compound; space group; functional; magnetization M [μB per atom]
Cs4Pt(N3)2; I-42d; r2SCAN+rVV10; 0.0